Simulation summary

ordered Si$_{0.5}$Ge$_{0.5}$ (Pm, #6) by Tersoff (force field) -> Hill shear modulus 56.12 GPa, VRH Young's modulus 138.4 GPa, Poisson's ratio (Hill) 0.233, Vickers hardness predicted by an empirical model 8.474 GPa, polycrystalline P-wave velocity 6.402 km/s, shear sound speed (polycrystalline) 3.778 km/s
diopside (CaMgSi2O6) (C2/c), +2% biaxial strain in the (001) plane by PBE0@PBE -> calculated minimum direct energy gap 7.586 eV
PbGePBr (Pmn2$_1$, #31), -2% biaxial strain parallel to (010) by rev-vdW-DF2 -> lattice parameter a 3.793 Å, lattice parameter b 11.66 Å, c 4.527 Å, density ρ 6.483 g/cm³, ⟨d$_{NN}$⟩ 2.652 Å, minimum first-shell distance around P 2.382 Å
Fe5Pd (P-3m1) by DFT-PBE -> mean atomic volume 12.7 Å^3/atom
GaB$_3$P$_4$ (P$\bar{4}$3m, #215) by PBE+SOC -> orientationally averaged effective hole mass (harmonic average) 0.255 m0
wolframite-type scandium orthotantalate (P2/c, #13) by DFT-PBEsol -> ΔH$_f$ -3.29 eV/atom
magnesium tin nitride (I$\bar{4}$2d, #122) by PET-OMAD-S+D3(BJ) (machine-learned potential) (remark: without LO-TO splitting) -> highest phonon wavenumber at q = 0 (without LO–TO splitting) 649 cm-1
Mg2InAl3O8 (R-3m) by DFT-PBEsol (remark: without LO-TO splitting) -> highest phonon wavenumber at q = 0 (without LO–TO splitting) 690 cm-1